First-principles data

- otherwise Br-covered Si(001) with a (2×1) reconstruction, reaction SiH4(g) → SiH3* + H* (dissociative adsorption) at the two atoms of one dimer (bare Si and bare Si), 2.36 nm² surface cell: RPBE//r²SCAN+rVV10 (remark: r2SCAN+rVV10 missed its lab check on barriers) activation barrier from the adsorbed state 0.24 eV, TS energy vs. separated reactants 0.30 eV, barrier for the reverse reaction 1.89 eV, overall reaction barrier, maximum energy rise from any state to a subsequent state 0.30 eV
- methylated amorphous SiO2 (a model of SiOCH), with 2.8 Si-CH3 and 1.4 OH per nm², reaction acetone → C3H6O(CH3)* (in which the surface's Si-C bond parts, with what it took from the surface in brackets), 1.45 nm² cell: optB88-vdW//r²SCAN+rVV10 (remark: r2SCAN+rVV10 missed its lab check on barriers; one patch of a glass that a learned potential made; the slab may have a lower form) E_a from the adsorbed state 3.09 eV, apparent activation energy relative to the separated reactants 2.11 eV